DFT results

Within HSE06 on r2SCAN geometries, a Ga atom (bonded to 4 O at 1.79 to 1.89 Å) (the lower in coupling of 2 such) in indium gallium oxide (amorphous, 1 In per 5 Ga) (pristine structure from quench run 6) (remark: such values missed their lab check; a learned potential made the glass) is found to have a quadrupole coupling C_Q of ⁷¹Ga of -21.4 MHz.
Si₂Cl₆* dissociation to SiCl₂SiCl₃* + Cl* on the (111) face of Si-terminated CoSi₂ carrying 0.7 diisopropyl-diazabutadiene per nm² (1.49 nm² cell, iPr-dad: 1,4-diisopropyl-1,4-diazabutadiene) was studied in r2SCAN+rVV10//rev-vdW-DF2 (remark: the same calculation in rev-vdW-DF2 missed its lab check on clean surfaces' barriers), where its activation barrier from the adsorbed reactant equals 1.02 eV and its energy of the transition state relative to the gas-phase reactant equals 0.33 eV.
Within DFT-r2SCAN, the Rh_{C} defect in 4H-SiC (4H, Rh_C(k), q = -1, Rh atom relaxed off-site) is found to have a distance from Rh to Si (the 3 nearest Si among the neighbors of Rh and of its starting site) of 2.22 Å, a stretching force constant between Rh and Si (the 3 nearest Si among the neighbors of Rh and of its starting site) of 13.0 eV/Å², a distance from Rh to Si (the 4th nearest Si among the neighbors of Rh and of its starting site) of 2.25 Å and a stretching force constant between Rh and Si (the 4th nearest Si among the neighbors of Rh and of its starting site) of 12.3 eV/Å².
the second transition state in the aqueous oxidation of the Si-Si bond of Si(OH)3-Si(OH)3 (a cluster model of silicon) by H2O2 (3 further explicit waters, etchant at 1 mol/L, multistep oxidation; at this point: Si-O forms, Si-Si breaks, O-O breaks and 2 H transfers) was studied in B3LYP-D4/C-PCM, where its Si-Si distance (bond to the leaving group) equals 2.437 Å and its magnitude of the imaginary frequency equals 428 cm-1.
the aqueous cleavage of the Si-N bond of SiF2-NH in the ring SiF2NH(SiH2NH) (a cluster model of silicon nitride) by HF (3 further explicit waters, etchant at 1 mol/L, associative path) was studied in LC-ωPBE-D3(BJ)/SMD//B3LYP-D4 (remark: this method missed its lab check; in ωB97M-V/SMD it lies below a neighboring minimum, so is no barrier from that side), where its Gibbs energy of the second transition state relative to the separated reactants (2 H transfers, 25 °C) equals 14.4 kJ/mol and its Gibbs energy of the third transition state relative to the separated reactants (Si-N breaks, 25 °C) equals -68.9 kJ/mol.
Within r2SCAN+rVV10//rev-vdW-DF2, the reaction Co(tmeda)Cl2* → Co(tmeda)Cl* + Cl* on Co(0001) (tmeda: tetramethylethylenediamine) (remark: this method puts whole depositions too far uphill; a bond is so stretched that an adsorbate may be little more than its pieces; a pose with a barely broken bond is lower) is found to have a reaction energy (each species adsorbed separately) of 0.14 eV.
Within DFT-r2SCAN, an added Sn atom in a-Ta₂O₅ (charge state +4, E_F at midgap, averaged over the lowest-energy site of each cell) (remark: not checked against measurements; a learned potential made the glass) is found to have a solution energy (against bulk Sn) of -0.74 eV and a solution energy (against a free Sn atom) of -3.86 eV.
Within ωB97M-V/SMD//B3LYP-D4, the aqueous PAA + HF oxidation of the Ge–Si bond of GeH(SiH₃)(OH)–SiH₃, a SiGe cluster model (+3 explicit H2O, [etchant] = 1 mol/L, preassociated, alternative to the lowest path, stepwise oxidation) (remark: this method missed its lab check; ωB97M-V's barriers for Ge and SiGe are far above those from measured etch rates) is found to have a Gibbs energy barrier at 25 °C (largest rise from the reactants or any minimum reached first) of 81.1 kJ/mol.
A Cl atom (bonded to Al of the surface; accepting 2 H bonds from O) of reacted SiH2Cl2 (split into ClH2Si (on O) and Cl (on Al)) on hydroxylated α-Al2O3(1-102), with 4.1 terminal OH and 4.1 bridging OH per nm² (coverage 0.82 per nm²) was studied in r2SCAN+rVV10 (remark: other products may be lower), where its bond length Cl-Al (to the surface) equals 2.35 Å, its shortest hydrogen-bond length from H to its acceptor (accepted from O) equals 1.77 Å and its height above the adsorbate-free surface's top heavy atom equals 0.7 Å.
Within LDA on r2SCAN+rVV10 geometries, a shorted capacitor of monoclinic (P21/c) ZrO2 (001) between Ni(001) electrodes (8 cation planes, clamped to the polar-phase lattice, diad axis a along the polar phase's long axis, fcc nickel electrodes lattice-matched to the film, ideally abrupt, monodomain) (remark: the same calculation in HSE06 missed its lab check) is found to have an electron barrier (mean of both interfaces) of 0.93 eV and a hole barrier (mean of both interfaces) of 2.69 eV.
The etch step (*Si)3Si(CH3) + HBr(g) → (*Si)2SiBr(CH3) + *SiH (HBr breaking the Si-Si back bond) on Si(111), with one CH3 on each top Si atom (1.15 nm² cell) was studied in r2SCAN+rVV10, where its length of the new Si-Br bond in the product equals 2.30 Å and its length of the new Si-H bond in the product equals 1.49 Å.
Within r2SCAN with HSE06 band edges, the O_{P} defect in InAl₃P₄ (P4̄3m, no. 215) (chemically ordered alloy) (remark: such peaks were too low in GaN; this method missed its lab check on levels) is found to have an emission peak if radiative (hole capture at charge -1) of 0.80 eV.
wurtzite ZnO with Cd on 8.33% of the cation sites ((0001) film at 0% biaxial strain, one quasi-random Zn44Cd4O48 cell, single domain) was studied in r2SCAN+rVV10 (remark: this method missed its lab check), where its piezoelectric constant d33,f of a clamped film (along its normal) equals 6.55 pm/V.
Within DFT-r2SCAN, an O atom (of a hydroxyl; neighbours Zn at 1.93 Å (which has 4 O), In at 2.27 Å (7 O), Zn at 2.36 Å (5 O); H at 0.986 Å; 0.99 Å from the defect) at interstitial H (charge -1; as a hydroxyl; nearest metals Zn at 2.2 Å, Zn at 2.4 Å, Zn at 2.5 Å, In at 2.7 Å and In at 2.7 Å) in indium zinc oxide (amorphous, 1 In per 2 Zn) (remark: not checked against measurements; a learned potential made the glass; metals trap two of the electrons, and in HSE06 such forms are almost never as stable as charge +1; includes a lasting rearrangement of the glass; without the cell's charged background, about 0.2 eV higher per unit of positive charge; with the core hole its sign may differ) is found to have an initial-state O 1s binding-energy shift (relative to its element's mean in the defect-free film) of 0.00 eV and an initial-state O 1s binding-energy shift (relative to the same atom without the defect) of 0.06 eV.
Within rev-vdW-DF2, atomic H adsorbed on Al/Rh-terminated RhAl(110) precovered with 5.9 AlCl per nm² (1.01 nm² cell) is found to have a shortest bond from adsorbate H to surface Rh of 1.83 Å.
Within DFT-HSE06, interstitial O atom in the vicinity of the SiO₂/Si₃N₄ interface (1.4 Å inside a-Si₃N₄ from interface 2, Si coordination number 2 (q = +2) and 2 (q = -2)) (remark: one site in one model; its depth differs with its charge; this method missed its lab check) is found to have an isotropic N-14 hyperfine coupling of the atom with the most spin (charge state +1) of 21.2 MHz.
Within B3LYP-D4/C-PCM, the intermediate in aqueous HCl cleavage of the Hf-N bond of HfF₃-NH₂, a cluster model of an oxidised Hf nitride surface (3 further explicit waters, etchant at 1 mol/L, its parts already together, a path on which the metal first binds the new group; at this point: with the bond whole and a new group other than water on the metal) is found to have a Hf-N distance (bond to the leaving group) of 2.344 Å.
a silicon vacancy (V_Si) in the vicinity of the Si(001)-Si₄O₅N₂ interface (d = 1.0 Å into Si from interface 1, site coordinated by 1 O and 3 Si atoms) was studied in DFT-HSE06 (remark: one site in one model; this method missed its lab check), where its isotropic Si-29 hyperfine coupling of the atom with the most spin (charge state +1) equals -219.5 MHz.
HI* on I-precovered Mo(110), 5.3 I nm⁻² (surface cell area 1.12 nm²) was studied in r2SCAN+rVV10//rev-vdW-DF2 (remark: the same calculation in rev-vdW-DF2 missed its lab check on clean surfaces; an adsorbed state may be short-lived), where its change in adsorption energy from the clean surface (positive if weaker) equals 0.36 eV.
Within DFT-r2SCAN, the Sn_{Zn} defect in ZnTe (spin-polarized, total moment 0 μB at charge state +2 and 1 μB at charge state +1) (remark: such barriers missed their lab check, and real ones can be far lower) is found to have a Marcus capture barrier (electron capture at charge +2) of 1.06 eV, a classical capture barrier from the configuration-coordinate curves (hole capture at charge +1) of 0.02 eV and a Marcus capture barrier (hole capture at charge +1) of 0.01 eV.
Within harmonic transition-state theory on optB88-vdW//rev-vdW-DF2, the reaction Si2Cl6* → 2 SiCl3* on Co/Si-terminated CoSi(100) precovered with 20.5 Co per nm² (1.17 nm² cell) (remark: the same calculation in rev-vdW-DF2 missed its lab check on clean surfaces' barriers; the path may rise further; only an estimate, as no saddle converged; may be too fast, as any rise to the separated fragments isn't counted; further bonds break past the saddle) is found to have a log10 of the reaction probability per collision from the gas (300 °C) of 0.0.
Within HISS, P_{Si}-C_{O} in quartz (SiO₂) (P3₂21, no. 154) (spin-polarized, total moment 1 μB at charge state 0 and 0 μB at charge state -1) is found to have a mass-weighted displacement ΔQ between the charge states (0/-1) of 1.86 amu^½ Å and a largest displacement of an atom between the charge states (0/-1) of 0.17 Å.
The reaction Al-N + HCl → Al-Cl + H-N of one molecule with one Al-N bond in Al₃O₃N (amorphous) (product end of the path, representative 1.97 Å Al–N bond, Al with 3 O and 2 N, departing N with 4 Al at 88°, 98° and 124° to the bond) was studied in r2SCAN+rVV10 (remark: a learned potential made the glass; other bonds change too; the molecule falls apart with no barrier), where its distance from the attacked Al to the leaving N equals 3.06 Å, its distance from the attacked Al to the molecule's Cl equals 2.47 Å, its distance from the molecule's Cl to the transferred H equals 2.27 Å and its distance from the leaving N to the transferred H equals 1.02 Å.
Within ωB97M-V//ωB97X-D3(BJ), the gas-phase dissociation FeCpEt(CO)2⁻ → FeCp(CO)2 + C2H5⁻ (remark: not checked against measurements; the double hybrid and the other functionals disagree) is found to have a dissociation energy at 0 K of 2.17 eV.